First-principles data

interstitial H near the interface of amorphous Al2O3 on amorphous SiO2, 3.5 Å into the amorphous SiO2 from interface 2, bonded to 1 O at charge +1, bonded to 2 Al at charge -1 by DFT (r2SCAN) (remark: one site in one model; not converged with the cell's size; its depth differs with its charge; the same calculation in HSE06 missed its lab check) => (+1/-1) charge transition level above the VBM of amorphous Al$_2$O$_3$ 2.81 eV